{"formula": "BaRhIrSn2", "sg": "I-4m2", "xc": "PET-OMat-S (machine-learned potential)", "lowest q = 0 optical phonon frequency ν_opt (minus sign if imaginary) [1/cm]": 68.00}
{"formula": "YScPt", "sg": "P-62m", "xc": "PET-OMAD-S (machine-learned potential)", "lowest q = 0 optical phonon frequency ν_opt (minus sign if imaginary) [1/cm]": 65.83}
{"formula": "scheelite-type ScVO4", "sg": "I41/a", "case": "Pt substituting for V, 1 in 4", "xc": "SCAN+rVV10", "net spin magnetic moment per cell [μB]": 1, "largest atomic spin magnetic moment [μB]": 0.423}
{"formula": "Ca2Ag5Zn2", "sg": "P4/mmm", "case": "neutral vacancy on the Ag sublattice (V_Ag) (next to 2 Zn), 36-atom cell", "xc": "DFT-HSE06", "density of states N(E) averaged over approximately EF ± 0.4 eV [states/eV per atom]": 0.336}
{"formula": "VMnCoSi (110)", "sg": "F-43m", "case": "4.0 Å film", "xc": "DFT-r2SCAN", "remark": "doubtful", "total magnetic moment per atom [μB/atom]": 0.3}
{"formula": "LaZnPO (100)", "sg": "P4/nmm", "case": "10.0 Å film", "xc": "DFT-HSE06", "theoretical smallest direct gap [eV]": 1.917, "measured": "bulk LaZnPO (P4/nmm): band gap 1.5 eV (approximate)"}
{"formula": "Zr3PtN (110)", "sg": "Cmcm", "case": "12.8 Å film", "xc": "optPBE-vdW", "remark": "doubtful: it includes the strain energy of another functional's geometry", "surface formation energy [J/m^2]": 2.1}
{"formula": "La2CoIn", "sg": "Cmcm", "xc": "vdW-DF2", "density of states N(E) averaged over approximately EF ± 0.4 eV [states/eV per atom]": 0.804}
{"formula": "Ba4BiSe2", "sg": "I41/amd", "case": "neutral Bi interstitial, 28-atom cell", "xc": "r²SCAN+SOC", "density of states N(E) averaged over approximately EF ± 0.4 eV [states/eV per atom]": 0.452}
{"formula": "magnesium peroxide (MgO2)", "sg": "Pa-3", "case": "substitutional B on the O site (B_O), 1 in 32", "xc": "rSCAN", "net spin magnetic moment per cell [μB]": 1, "largest atomic spin magnetic moment [μB]": 0.137}
{"formula": "SrScIn", "sg": "P4/nmm", "xc": "r²SCAN+SOC", "density of states N(E) averaged over approximately EF ± 0.2 eV [states/eV per atom]": 0.351}
{"formula": "TiRuIrSn", "sg": "I-4m2", "case": "neutral Ru-on-Ti antisite (Ru_Ti), 32-atom cell, from the pure elements", "xc": "PET-OMat-S (machine-learned potential)", "E_form [eV]": 2.7}